PET-OMAD-S (machine-learned potential) run on Mg2ScPd3 in P4/mmm, tetragonal (remark: without LO-TO splitting) finished: highest-frequency Γ mode without LO–TO splitting = 299 cm⁻¹
r²SCAN run on In4Ga3P3As4 in R3m, rhombohedral, -1.5% uniaxial strain along [0001] (remark: without LO-TO splitting) finished: highest-frequency Γ mode without LO–TO splitting = 369 cm⁻¹